Calculations on the gas-phase reaction FeI → Fe + I with PBE0-D3(BJ) (remark: a ground state's spin is unsure) yield a length of the Fe-I bond to the dissociating ligand before dissociation of 2.430 Å, a Σ(Wiberg-Mayer bond orders) to the leaving ligand of 0.87, a relaxed force constant of the bond that breaks of 152 N/m, a sum of Bader atomic charges over the leaving ligand in the reactant of -0.49 e and a vertical electronic dissociation energy (unrelaxed fragments) of 254 kJ mol⁻¹.